First-principles data

According to DFT-r2SCAN, the (010) Ga3Al3As4Sb2 surface in Cm (thickness t = 6.3 Å) has an ionization energy of 4.9 eV.
According to DFT-HSE06, the (11-20) SnPbSSe surface in R3m (thickness t = 8.5 Å) has an ionization energy of 4.9 eV.
At the DFT-r2SCAN level, the (11-20) ZnCdMgO3 surface in P3m1 (thickness t = 4.7 Å) shows an ionization energy of 5.6 eV.
At the WC level, the (11-20) BeSiP2 surface in R3m (thickness t = 10.8 Å) shows an ionization energy of 5.3 eV.
At the HSE06@PBE level, the (11-20) surface of MgPbSSe in R3m (6.1 Å film) shows an ionization energy of 5.0 eV.
At the DFT-r2SCAN level, the (11-20) ordered Na0.5Li0.5Cl surface in R-3m (thickness t = 5.6 Å) shows an ionization energy of 6.5 eV.
At the DFT (LDA) level, a film with its surfaces parallel to the (11-20) planes of Bi2Mg2Ca (~10 Å thick, outermost Bi replaced by As) shows an ionization energy of 4.1 eV.
According to DFT-PBE, the (100) ZnHg2SeTe2 surface in I-4m2 (thickness t = 6.7 Å) has an ionization energy of 5.1 eV.
According to DFT (LDA), a freestanding sheet of SnZrS4 in P2/m (1L nanosheet) has an ionization energy of 6.6 eV.
At the DFT (LDA) level, a sheet of α-SnO in P4/nmm (2 layers) shows an ionization energy of 4.5 eV. When SnO (P4/nmm) is measured, the ionisation energy is 4.65 eV (film, p-type, measured in air, photoelectron spectroscopy in air).
According to DFT-HSE06, the (11-20) ordered YSc0.5Ga0.5N2 surface in R3m (thickness t = 8.2 Å) has an ionization energy of 3.5 eV.
At the DFT-PBEsol level, the (100) CdBaSbF surface in P4/nmm (thickness t = 9.3 Å) shows an ionization energy of 3.3 eV.